First-principles data

When Mg1 Ni8 Zr3 (R3m) is calculated with DFT (r2SCAN), the states at the Fermi level per eV per atom of its element (Zr 4d) is 0.58 and the states at the Fermi level per eV per atom of its element (Ni 3d) is 0.59.
We ran DFT (r2SCAN) on Ir1 Mg1 Rh1 Ti1 (F-43m) and found that its states at the Fermi level per eV per atom of its element (Ti 3d) is 0.066, its states at the Fermi level per eV per atom of its element (Rh 4d) is 0.076 and its states at the Fermi level per eV per atom of its element (Ir 5d) is 0.062.
When Al5 Cu1 Zr2 (Pbam) is calculated with DFT (r2SCAN), the states at the Fermi level per eV per atom of its element (Zr 4d) is 0.54, the states at the Fermi level per eV per atom of its element (Cu 3d) is 0.082 and the states at the Fermi level per eV per atom of its element (Al 3p) is 0.13.
We ran DFT (r2SCAN) on Ca8Au2Zn (Cm) and found that its states at the Fermi level per eV per atom of its element (Ca 3d) is 0.56, its states at the Fermi level per eV per atom of its element (Au 5d) is 0.032 and its states at the Fermi level per eV per atom of its element (Zn 3d) is 0.003.
When Pr3 Pt2 (R-3) is calculated with DFT (r2SCAN), the states at the Fermi level per eV per atom of its element (Pr 5d) is 1.15 and the states at the Fermi level per eV per atom of its element (Pt 5d) is 0.15.
When Cu6 Pd5 Zn1 (Immm) is calculated with DFT (r2SCAN), the states at the Fermi level per eV per atom of its element (Pd 4d) is 0.22, the states at the Fermi level per eV per atom of its element (Cu 3d) is 0.14 and the states at the Fermi level per eV per atom of its element (Zn 3d) is 0.004.
We ran DFT (r2SCAN) on In1 S1 Zr2 (R3m) and found that its states at the Fermi level per eV per atom of its element (Zr 4d) is 0.93, its states at the Fermi level per eV per atom of its element (In 5s) is 0.007, its states at the Fermi level per eV per atom of its element (In 5p) is 0.16 and its states at the Fermi level per eV per atom of its element (S 3p) is 0.053.
We ran DFT (r2SCAN) on Ga3 Mg3 Pt1 (C2/m) and found that its states at the Fermi level per eV per atom of its element (Pt 5d) is 0.14, its states at the Fermi level per eV per atom of its element (Ga 4s) is 0.054 and its states at the Fermi level per eV per atom of its element (Ga 4p) is 0.37.
When gamma-Cu<sub>3</sub>Sn is calculated with DFT (r2SCAN), the states at the Fermi level per eV per atom of its element (Cu 3d) is 0.068, the states at the Fermi level per eV per atom of its element (Sn 5s) is 0.055 and the states at the Fermi level per eV per atom of its element (Sn 5p) is 0.36.
We ran r2SCAN+rVV10 on Np1 Pt1 Rb1 S3 (Cmcm) and found that its states at the Fermi level per eV per atom of its element (Pt 5d) is 0.46, its states at the Fermi level per eV per atom of its element (Np 6d) is 0.045, its states at the Fermi level per eV per atom of its element (Np 5f) is 0.53 and its states at the Fermi level per eV per atom of its element (S 3p) is 0.18.
We ran DFT (r2SCAN) on Al2 Pd5 Ta1 (I4/mmm) and found that its states at the Fermi level per eV per atom of its element (Ta 5d) is 1.33, its states at the Fermi level per eV per atom of its element (Pd 4d) is 0.21 and its states at the Fermi level per eV per atom of its element (Al 3p) is 0.32.
We ran DFT (r2SCAN) on Sc2InAl (Cmmm) and found that its states at the Fermi level per eV per atom of its element (Sc 3d) is 0.80, its states at the Fermi level per eV per atom of its element (In 5s) is 0.008, its states at the Fermi level per eV per atom of its element (In 5p) is 0.18 and its states at the Fermi level per eV per atom of its element (Al 3p) is 0.21.
We ran r2SCAN+rVV10 on Bi3 La6 Se2 Te1 (C2/m) and found that its states at the Fermi level per eV per atom of its element (La 5d) is 0.63, its states at the Fermi level per eV per atom of its element (La 4f) is 0.13, its states at the Fermi level per eV per atom of its element (Bi 6s) is 0.002, its states at the Fermi level per eV per atom of its element (Bi 6p) is 0.10, its states at the Fermi level per eV per atom of its element (Te 5s) is 0.005 and its states at the Fermi level per eV per atom of its element (Te 5p) is 0.061.
When TiRuB (Pbam) is calculated with DFT (r2SCAN), the states at the Fermi level per eV per atom of its element (Ti 3d) is 0.40, the states at the Fermi level per eV per atom of its element (Ru 4d) is 0.28 and the states at the Fermi level per eV per atom of its element (B 2p) is 0.12.
When Ag3 Se4 Si1 (I-42m) is calculated with r2SCAN+rVV10, the states at the Fermi level per eV per atom of its element (Ag 4d) is 0.61, the states at the Fermi level per eV per atom of its element (Si 3p) is 0.051 and the states at the Fermi level per eV per atom of its element (Se 4p) is 1.38.
We ran DFT (r2SCAN) on Au3 Ge1 Mg4 (P4/mmm) and found that its states at the Fermi level per eV per atom of its element (Au 5d) is 0.043, its states at the Fermi level per eV per atom of its element (Ge 4s) is 0.061 and its states at the Fermi level per eV per atom of its element (Ge 4p) is 0.49.
When Ga1 Mg2 Pd1 (P2<sub>1</sub>/m) is calculated with DFT (r2SCAN), the states at the Fermi level per eV per atom of its element (Pd 4d) is 0.15, the states at the Fermi level per eV per atom of its element (Ga 4s) is 0.066 and the states at the Fermi level per eV per atom of its element (Ga 4p) is 0.59.
We ran DFT (r2SCAN) on Ta4 Ti1 W1 (C2/m) and found that its states at the Fermi level per eV per atom of its element (Ti 3d) is 1.36, its states at the Fermi level per eV per atom of its element (Ta 5d) is 0.96 and its states at the Fermi level per eV per atom of its element (W 5d) is 0.55.
When Ca1 Cu2 Ga2 Sr1 (P-3m1) is calculated with DFT (r2SCAN), the states at the Fermi level per eV per atom of its element (Sr 4d) is 0.55, the states at the Fermi level per eV per atom of its element (Ca 3d) is 0.44, the states at the Fermi level per eV per atom of its element (Cu 3d) is 0.13, the states at the Fermi level per eV per atom of its element (Ga 4s) is 0.034 and the states at the Fermi level per eV per atom of its element (Ga 4p) is 1.10.
When Al2 Pt9 Zr1 (P4/mmm) is calculated with DFT (r2SCAN), the states at the Fermi level per eV per atom of its element (Zr 4d) is 0.17, the states at the Fermi level per eV per atom of its element (Pt 5d) is 0.65 and the states at the Fermi level per eV per atom of its element (Al 3p) is 0.056.
We ran DFT (r2SCAN) on Al1 Hf2 N1 (R-3m) and found that its states at the Fermi level per eV per atom of its element (Hf 5d) is 0.51, its states at the Fermi level per eV per atom of its element (Al 3p) is 0.16 and its states at the Fermi level per eV per atom of its element (N 2p) is 0.065.
We ran DFT (r2SCAN) on Al1 Ga2 Ti6 (P-62m) and found that its states at the Fermi level per eV per atom of its element (Ti 3d) is 1.01, its states at the Fermi level per eV per atom of its element (Ga 4s) is 0.007, its states at the Fermi level per eV per atom of its element (Ga 4p) is 0.17 and its states at the Fermi level per eV per atom of its element (Al 3p) is 0.14.
We ran DFT (r2SCAN) on Ba3Pd7Pt2 (R-3m) and found that its states at the Fermi level per eV per atom of its element (Ba 5d) is 0.11, its states at the Fermi level per eV per atom of its element (Pd 4d) is 0.64 and its states at the Fermi level per eV per atom of its element (Pt 5d) is 1.30.
We ran DFT (r2SCAN) on As1 B2 Cr5 (I4/mcm) and found that its states at the Fermi level per eV per atom of its element (Cr 3d) is 0.84, its states at the Fermi level per eV per atom of its element (B 2p) is 0.054, its states at the Fermi level per eV per atom of its element (As 4s) is 0.032 and its states at the Fermi level per eV per atom of its element (As 4p) is 0.16.